{"compound": "amorphous In-Ga-Zn oxide (In:Ga:Zn = 2:3:1)", "system": "O atom (bonded to 1 Ga and 2 Zn; 3.44 Å from the defect) at an O vacancy (charge 0; the missing O was bonded to 1 In and 2 Ga; nearest metals Ga at 1.6 Å, In at 1.7 Å, Ga at 2.8 Å, Ga at 3.2 Å and Ga at 3.6 Å)", "method": "HSE06 on r2SCAN geometries", "remark": "such values missed their lab check; a learned potential made the glass; includes a lasting rearrangement of the glass", "quadrupole coupling C_Q of ¹⁷O [MHz]": 3.98}
{"compound": "amorphous In-Ga-O with In:Ga = 1:2", "system": "O atom (bonded to 1 In and 3 Ga; to 3 Ga without the defect; 3.13 Å from the defect) at an O vacancy with one H 4.3 Å away (charge +1; as H on metal; the missing O was bonded to 1 In and 2 Ga; the metals nearest to the vacant site are Ga at 1.9 Å, In at 2.0 Å, Ga at 2.3 Å, In at 2.9 Å and Ga at 3.5 Å)", "method": "HSE06 on r2SCAN geometries", "remark": "such values missed their lab check; a learned potential made the glass", "quadrupole coupling C_Q of ¹⁷O [MHz]": -1.86}
{"compound": "reduced-density amorphous InGaZnO₄ (ρ = 5.24 g cm⁻³)", "system": "O atom (neighbours Ga at 1.84 Å (which has 4 O), Zn at 1.91 Å (4 O), Zn at 1.97 Å (5 O), In at 2.63 Å (4 O); H at 2.05 Å; 2.05 Å from the defect) at an O vacancy with one H 3.1 Å away (charge -1; as H on metal; the missing O was bonded to 1 In, 2 Ga and 1 Zn; the metals nearest to the vacant site are Zn at 1.6 Å, In at 2.0 Å, Ga at 2.3 Å, In at 3.2 Å and Ga at 3.4 Å)", "method": "r2SCAN", "remark": "such values missed their lab check; a learned potential made the glass; it may ionize in a larger cell; metals trap two of the electrons, and in HSE06 such forms are almost never as stable as charge +1; the sign means little, as η is near 1", "quadrupole coupling C_Q of ¹⁷O [MHz]": 2.98, "field-gradient asymmetry η": 0.89}
{"compound": "amorphous Ga-Zn-O with Ga:Zn = 5:1", "system": "O atom (bonded to 2 Ga and 1 Zn; 2.32 Å from the defect) at interstitial H (charge -1; as a hydroxyl; nearest metals Ga at 2.4 Å, Ga at 2.5 Å, Zn at 2.8 Å, Ga at 2.9 Å and Ga at 3.0 Å)", "method": "LAK on r2SCAN geometries", "remark": "such values missed their lab check; a learned potential made the glass; metals trap two of the electrons; includes a lasting rearrangement of the glass", "quadrupole coupling C_Q of ¹⁷O [MHz]": 4.28}
{"compound": "amorphous In-Ga-O with In:Ga = 1:5", "system": "O atom (bonded to 3 Ga; 2.51 Å from the defect) at interstitial H (charge -1; as H on metal; nearest metals Ga at 1.6 Å, Ga at 1.7 Å, Ga at 2.7 Å, Ga at 3.1 Å and Ga at 3.1 Å)", "method": "LAK on r2SCAN geometries", "remark": "such values missed their lab check; a learned potential made the glass; usually not the lowest form at this charge", "quadrupole coupling C_Q of ¹⁷O [MHz]": 5.02}
{"compound": "amorphous In-Zn-O with In:Zn = 1:1", "system": "O atom (bonded to 4 In; 2.74 Å from the defect) at interstitial H (charge -1; as H on metal; nearest metals In at 1.9 Å, Zn at 2.0 Å, In at 2.2 Å, In at 3.0 Å and In at 3.4 Å)", "method": "r2SCAN", "remark": "such values missed their lab check; a learned potential made the glass; usually not the lowest form at this charge; includes a lasting rearrangement of the glass", "quadrupole coupling C_Q of ¹⁷O [MHz]": 2.25, "field-gradient asymmetry η": 0.73}
{"compound": "amorphous InGaZnO_x (In/Ga/Zn molar ratio 1/4/1)", "system": "O atom (bonded to 2 In and 1 Ga; 3.32 Å from the defect) at an O vacancy (charge 0; the missing O was bonded to 1 In and 2 Ga; nearest metals In at 1.2 Å, Ga at 1.6 Å, Ga at 3.2 Å, Ga at 3.3 Å and Ga at 3.4 Å)", "method": "HSE06 on r2SCAN geometries", "remark": "such values missed their lab check; a learned potential made the glass; includes a lasting rearrangement of the glass", "quadrupole coupling C_Q of ¹⁷O [MHz]": 4.98}
{"compound": "amorphous In-Zn-O with In:Zn = 5:1", "system": "O atom (bonded to 3 In and 1 Zn; 3.21 Å from the defect) at an O vacancy with one H 2.1 Å away (charge -1; as H on metal; the missing O was bonded to 3 In; the metals nearest to the vacant site are In at 1.7 Å, In at 1.8 Å, In at 2.2 Å, In at 3.6 Å and In at 3.9 Å)", "method": "r2SCAN", "remark": "such values missed their lab check; a learned potential made the glass; the structure isn't a minimum in HSE06; metals trap two of the electrons, and in HSE06 such forms are almost never as stable as charge +1", "quadrupole coupling C_Q of ¹⁷O [MHz]": 1.69, "field-gradient asymmetry η": 0.79}
{"compound": "amorphous Ga-Zn-O with Ga:Zn = 1:1", "system": "O atom (bonded to 2 Ga and 2 Zn; 3.24 Å from the defect) at an O vacancy holding one H (charge +1; as H on metal; the missing O was bonded to 2 Ga and 1 Zn; nearest metals Ga at 1.8 Å, Zn at 2.1 Å, Ga at 2.8 Å, Zn at 2.9 Å and Ga at 3.2 Å)", "method": "r2SCAN", "remark": "such values missed their lab check; a learned potential made the glass", "quadrupole coupling C_Q of ¹⁷O [MHz]": 3.83, "field-gradient asymmetry η": 0.89}
{"compound": "amorphous In-Ga oxide (In:Ga = 2:1)", "system": "O atom (bonded to 2 In and 1 Ga at 1.87 to 2.20 Å), defect-free, quenched sample 5", "method": "r2SCAN", "remark": "such values missed their lab check; a learned potential made the glass", "quadrupole coupling C_Q of ¹⁷O [MHz]": 4.15, "field-gradient asymmetry η": 0.56}
{"compound": "amorphous In-Zn-O with In:Zn = 2:1", "system": "O atom (bonded to 3 In and 1 Zn; 3.04 Å from the defect) at interstitial H (charge -1; as H on metal; nearest metals Zn at 1.7 Å, In at 2.0 Å, Zn at 2.5 Å, In at 3.1 Å and In at 3.3 Å)", "method": "HSE06 on r2SCAN geometries", "remark": "such values missed their lab check; a learned potential made the glass; usually not the lowest form at this charge; includes a lasting rearrangement of the glass", "quadrupole coupling C_Q of ¹⁷O [MHz]": 1.73}
{"compound": "amorphous InGaZnO_x (In/Ga/Zn molar ratio 3/2/1)", "system": "O atom (bonded to 1 In and 2 Ga; 3.29 Å from the defect) at interstitial H (charge -1; as a hydroxyl; nearest metals In at 2.6 Å, In at 2.6 Å, Ga at 2.7 Å, In at 2.7 Å and Ga at 3.0 Å)", "method": "r2SCAN", "remark": "such values missed their lab check; a learned potential made the glass; it may ionize in a larger cell; metals trap two of the electrons, and in HSE06 such forms are almost never as stable as charge +1", "quadrupole coupling C_Q of ¹⁷O [MHz]": 5.05, "field-gradient asymmetry η": 0.54}